Computed values

| crystal | space group | method | result |
|---|---|---|---|
| ordered NbW1.5Mo0.5 | No. 74 | DFT-r2SCAN | optical reflectivity R at 450 nm 55 %; optical reflectivity R at 550 nm 56 %; optical reflectivity R at 633 nm 60 %; optical reflectivity R at 650 nm 61 % |
| RbCuAuBr6 | No. 1 | r2SCAN+U+rVV10 | Cu magnetic moment 0.46 Bohr magnetons |
| Pa2ScB6C3 | No. 191 | DFT-r2SCAN | net spin magnetic moment including spin–orbit interaction 0.00 μB per formula unit |
| K5OIBr2 | Immm | r2SCAN+rVV10 | 4p orbital population per Br atom (occupied states) 5.7; bromine 4p band centre (filled states only, valence band top at zero) -3.73 eV |
| SrLa3Rh4O12 | No. 6 | DFT-r2SCAN | 5d orbital population per La atom (occupied states) 1.1; La 5d-band center vs. EF (occupied states) -4.12 eV; 4f orbital population per La atom (occupied states) 0.2; La 4f-band center vs. EF (occupied states) -2.87 eV; 4d orbital population per Rh atom (occupied states) 7.2; Rh 4d-band center vs. EF (occupied states) -2.81 eV |
| Cs2AmNb2O7 | No. 63 | DFT-r2SCAN | 5p orbital population per Cs atom (occupied states) 5.9; Cs 5p-band center vs. EF (occupied states) -10.11 eV; 6d orbital population per Am atom (occupied states) 0.9; Am 6d-band center vs. EF (occupied states) -5.56 eV; 5f orbital population per Am atom (occupied states) 6.6; Am 5f-band center vs. EF (occupied states) -0.41 eV |
| MgPdPt3 | No. 11 | DFT-r2SCAN | free-carrier plasma frequency 2.83 eV; √⟨v_F²⟩ 2.42 ×10⁵ m/s; ρλ 18.2 ×10⁻¹⁶ Ω m²; minimum plasma frequency 2.62 eV; Drude plasma energy (maximum over directions) 2.96 eV; product of resistivity and electron mean free path along the most favourable axis 17.2 ×10⁻¹⁶ Ω m² |
| FrK2PdF5 | No. 127 | DFT-r2SCAN | conduction-band density-of-states effective mass 27 mₑ; effective density of states in the conduction band at 300 K 3.6e+21 cm⁻³; energy separation between the two lowest conduction bands 0.00 eV; energy offset between the first and second valence bands 0.00 eV |